With MACE-MPA-0 (machine-learned potential), we obtain for C1 Cd3 N2 Ti9 (space group P3̄m1, no. 164) a volume of 15 Å³/atom.

Calculations on DyPdCu3Au (space group R3m) with HSE06 yield a spin polarisation in the vicinity of the Fermi level of 11.68 % and a maximum site-projected spin moment of 5.112 μB.

With PET-OMAD-S (machine-learned potential), we obtain for Al5 As6 Ga1 (space group Pmm2, no. 25) (under biaxial strain of +1.2% in the (001) plane) a volume of 23 Å³/atom.

Calculations on Cd2 Hg2 S3 Se3 Zn2 (space group P1, no. 1) with r2SCAN yield a unit-cell parameter a of 4.129 Å, a cell length b of 8.314 Å, a unit-cell parameter c of 9.292 Å, a theoretical density of 5.982 g/cm^3 and a mean NN distance of 2.467 Å.

Calculations on Al1 Mg2 N4 Sb1 (space group Pmn2₁, no. 31) with r2SCAN yield an electron band mass of 0.25 mₑ.

With PET-MAD-S 1.6 (machine-learned potential), we obtain for Pd2 Pt6 Si1 (space group Immm, no. 71) a volume of 15 Å³/atom.

With r2SCAN, we obtain for a sheet of Bi1 Ge1 Sc1 Te4 (biaxial in-plane strain ε = +1.5%) (remark: doubtful) an E_vac − E_VBM of 6.1 eV.

With HSE06, we obtain for Ga2Si2S5O (space group Cm) an E_f of -0.8 eV/atom.